Simulation summary

OH-terminated amorphous SiO2 (4.1 OH nm⁻²), reaction Mo(CO)6 → Mo(CO)5* + CO at a full inhibitor layer of trimethoxy(propyl)silane (bound by Si(nPr)(OMe)3 + H* → SiC5H13O2* + CH4O; 2.8 per nm²), less one molecule per cell,, 1.45 nm² cell, gas at 10 Pa
functional: transition-state theory on rev-vdW-DF2//r²SCAN+rVV10
remark: not checked against measurements; one patch of a glass that a learned potential made; the slab has a lower form; with estimated vibrations
Arrhenius activation energy for reaction from the adsorbed state (250 °C): 1.23 eV
decadic logarithm of the rate coefficient in s⁻¹ for reaction out of the adsorbed state at 250 °C: -0.2
log10 kr (reverse reaction, kr in s⁻¹) at 250 °C: 7.7
log10 of the reaction probability at 250 °C: -12.2

OH-terminated amorphous HfO2 (6.7 OH nm⁻²), reaction [C4H9O3P]H* + HfI4 → [C4H9O3P]HfI3* + HI at a full inhibitor layer of butylphosphonic acid (bound by BuPO3H2 + OH* → PC4H10O3* + H2O; 3.3 per nm²), less one molecule per cell,, 1.19 nm² cell, gas at 10 Pa
functional: transition-state theory on HSE06-D3(BJ)//r²SCAN+rVV10
remark: not checked against measurements; one patch of a glass that a learned potential made; with estimated vibrations
Arrhenius activation energy for reaction from the adsorbed state (250 °C): 1.05 eV
decadic logarithm of the rate coefficient in s⁻¹ for reaction out of the adsorbed state at 250 °C: 3.0
log10 kr (reverse reaction, kr in s⁻¹) at 250 °C: -0.8
−kB d ln k_des/d(1/T) of the gaseous product at 250 °C: 0.83 eV
base-10 logarithm of the product desorption rate constant in s⁻¹ at 250 °C: 6.6
log10 of the reaction probability at 250 °C: 0.0

bare Ru(0001), reaction HfCp(OMe)3 → C8H13HfO3* + H* (by C-H scission; HfCp(OMe)3 = (cyclopentadienyl)trimethoxohafnium) at a full inhibitor layer of bis(dimethylamino)dimethylsilane (bound by SiMe2(NMe2)2 → SiC6H17N2* + ½ H2; 1.9 per nm²), less one molecule per cell,, 1.57 nm² cell, gas at 10 Pa
functional: transition-state theory on rev-vdW-DF2//r²SCAN+rVV10
remark: not checked against measurements; with estimated vibrations
Arrhenius activation energy for reaction from the adsorbed state (250 °C): 0.78 eV
decadic logarithm of the rate coefficient in s⁻¹ for reaction out of the adsorbed state at 250 °C: 5.6
log10 kr (reverse reaction, kr in s⁻¹) at 250 °C: 7.4
log10 of the reaction probability at 250 °C: -3.7

a-Si3N4 with an areal density of 4.3 per nm² for NH2 and 4.3 per nm² for NH, reaction Ru(tmm)(CO)3 → Ru(tmm)(CO)2* + CO (Ru(tmm)(CO)3 = tricarbonyl(trimethylenemethane)ruthenium) at a full inhibitor layer of acetic acid (bound by AcOH + NH2* → C2H3O2* + NH3; 4.3 per nm²), less one molecule per cell,, 1.16 nm² cell, gas at 10 Pa
functional: transition-state theory on optB88-vdW//r²SCAN+rVV10
remark: not checked against measurements; its edge-sharing tetrahedra may be unusually reactive; one patch of a glass that a learned potential made; the slab has a lower form; with estimated vibrations
Arrhenius activation energy for reaction from the adsorbed state (250 °C): 1.58 eV
decadic logarithm of the rate coefficient in s⁻¹ for reaction out of the adsorbed state at 250 °C: -1.8
log10 kr (reverse reaction, kr in s⁻¹) at 250 °C: 8.5
base-10 logarithm of the product desorption rate constant in s⁻¹ at 250 °C: 13.0
log10 of the reaction probability at 250 °C: -12.3

bare Mo(110), reaction [C4H7O]* + HfCl4 → Cl* + [C4H7O]HfCl3* at a full inhibitor layer of butanal (bound by butanal → C4H7O* + ½ H2; 5.9 per nm²), less one molecule per cell,, 1.54 nm² cell, gas at 10 Pa
functional: transition-state theory on rev-vdW-DF2//r²SCAN+rVV10
remark: not checked against measurements; an inhibitor lifts off the surface, over an unknown barrier; an unconfirmed saddle; includes a rearrangement of the surface; the top may be a constrained point on the way into the layer; with estimated vibrations
Arrhenius activation energy for reaction from the adsorbed state (250 °C): 0.68 eV
decadic logarithm of the rate coefficient in s⁻¹ for reaction out of the adsorbed state at 250 °C: 6.0
log10 kr (reverse reaction, kr in s⁻¹) at 250 °C: 6.3
log₁₀ of the forward reaction rate per surface site (s⁻¹) at 250 °C, back reaction ignored: -4.4

native oxide of molybdenum, modeled as amorphous MoO3 with 4.1 OH per nm², reaction RuO4 → RuO4 (which only trades O with the surface, and is left with no bond to it), 1.46 nm² cell, gas at 10 Pa
functional: transition-state theory on r²SCAN+rVV10
remark: this method missed its lab check on sticking probabilities; an upper limit; from a constrained structure, not a true saddle; one patch of a glass that a learned potential made; with estimated vibrations
Arrhenius activation energy for reaction from the adsorbed state (250 °C): 1.15 eV
log₁₀ of the Arrhenius prefactor for the surface reaction starting from the adsorbed state, in s⁻¹, at 250 °C: 13.2
decadic logarithm of the rate coefficient in s⁻¹ for reaction out of the adsorbed state at 250 °C: 2.1
log₁₀ of the forward reaction rate per surface site (s⁻¹) at 250 °C, back reaction ignored: -4.7

bare W(110), reaction Mo(NtBu)2(NMe2)2 → C12H29MoN4* + H* (by C-H scission; Mo(NtBu)2(NMe2)2 = bis(tert-butylimido)bis(dimethylamido)molybdenum), 1.48 nm² cell, gas at 10 Pa
functional: transition-state theory on r²SCAN+rVV10
remark: this method missed its lab check on sticking probabilities; with estimated vibrations
Arrhenius activation energy for reaction from the adsorbed state (250 °C): 0.28 eV
log₁₀ of the Arrhenius prefactor for the surface reaction starting from the adsorbed state, in s⁻¹, at 250 °C: 13.1
decadic logarithm of the rate coefficient in s⁻¹ for reaction out of the adsorbed state at 250 °C: 10.5
log10 kr (reverse reaction, kr in s⁻¹) at 250 °C: -1.2
log10 of the reaction probability at 250 °C: 0.0

clean amorphous Al2O3, reaction SiMe3(NMe2) → SiMe3* + NMe2* (SiMe3(NMe2) = (dimethylamino)trimethylsilane), 1.11 nm² cell, gas at 10 Pa
functional: transition-state theory on HSE06-D3(BJ)//r²SCAN+rVV10
remark: r2SCAN+rVV10 missed its lab check on sticking probabilities; one patch of a glass that a learned potential made
Arrhenius activation energy for reaction from the adsorbed state (250 °C): 0.33 eV
decadic logarithm of the rate coefficient in s⁻¹ for reaction out of the adsorbed state at 250 °C: 9.0
log10 kr (reverse reaction, kr in s⁻¹) at 250 °C: 4.4
log₁₀ of the forward reaction rate per surface site (s⁻¹) at 250 °C, back reaction ignored: 4.3

bare Cu(111) slab, reaction MeSH → SMe* + H* (by S-H scission; MeSH = methanethiol), 0.88 nm² cell, gas at 10 Pa
functional: transition-state theory on r²SCAN+rVV10
remark: this method missed its lab check on sticking probabilities
Arrhenius activation energy for reaction from the adsorbed state (250 °C): 0.29 eV
log₁₀ of the Arrhenius prefactor for the surface reaction starting from the adsorbed state, in s⁻¹, at 250 °C: 13.0
decadic logarithm of the rate coefficient in s⁻¹ for reaction out of the adsorbed state at 250 °C: 10.3
log10 kr (reverse reaction, kr in s⁻¹) at 250 °C: 2.9
log10 of the reaction probability at 250 °C: 0.0

OH-passivated 4H-SiC(0001) (one Si–OH bond per topmost Si), reaction Mo(CO)6 → Mo(CO)5* + CO, 0.98 nm² cell, gas at 10 Pa
functional: transition-state theory on optB88-vdW//r²SCAN+rVV10
remark: r2SCAN+rVV10 missed its lab check on sticking probabilities; on the hexagonally stacked one of this polytype's two terraces
Arrhenius activation energy for reaction from the adsorbed state (250 °C): 1.42 eV
decadic logarithm of the rate coefficient in s⁻¹ for reaction out of the adsorbed state at 250 °C: -0.4
log10 kr (reverse reaction, kr in s⁻¹) at 250 °C: 6.7
log10 of the reaction probability at 250 °C: -13.3

F/TiN(111) (1 ML, adsorbed at the next-layer N sites), reaction F* + BuSH → SBu* + HF (BuSH = butanethiol), 0.93 nm² cell, gas at 10 Pa
functional: transition-state theory on optB88-vdW//r²SCAN+rVV10
remark: r2SCAN+rVV10 missed its lab check on sticking probabilities
Arrhenius activation energy for reaction from the adsorbed state (250 °C): 1.73 eV
decadic logarithm of the rate coefficient in s⁻¹ for reaction out of the adsorbed state at 250 °C: -5.6
log10 kr (reverse reaction, kr in s⁻¹) at 250 °C: -2.3
log10 of the reaction probability at 250 °C: -18.0

hydroxylated m-ZrO2(-111) with 4.5 × 10¹⁴ bridging OH/cm², reaction Ru(tmm)(CO)3 → Ru(tmm)(CO)2* + CO (Ru(tmm)(CO)3 = tricarbonyl(trimethylenemethane)ruthenium) at a full inhibitor layer of acetylacetone (enol) (bound by Hacac + OH* → C5H7O2* + H2O; 3.0 per nm²), less one molecule per cell,, 1.33 nm² cell, gas at 10 Pa
functional: transition-state theory on ωB97M-V//r²SCAN+rVV10
remark: not checked against measurements; a spectator ligand has slipped on or left its metal; the reference layer relaxed to a lower form; with estimated vibrations
Arrhenius activation energy for reaction from the adsorbed state (250 °C): 1.94 eV
decadic logarithm of the rate coefficient in s⁻¹ for reaction out of the adsorbed state at 250 °C: -5.8
log10 kr (reverse reaction, kr in s⁻¹) at 250 °C: 8.6
log10 of the reaction probability at 250 °C: -17.9